{"formula": "BaMg2P2O8", "sg": "P-3", "case": "-2% equibiaxial strain in (0001)", "xc": "DFT-PBEsol", "conduction-band effective mass [m_e]": 0.50}